Calculated properties

orthorhombic ZrAgZn14 [Amm2, #38]; DFT-r2SCAN; states at the Fermi level 0.23 per eV per atom
monoclinic Ti2VO2(PO4)2 [P21/c, #14]; r2SCAN+U; distance to the next valence band of its spin 0.08 eV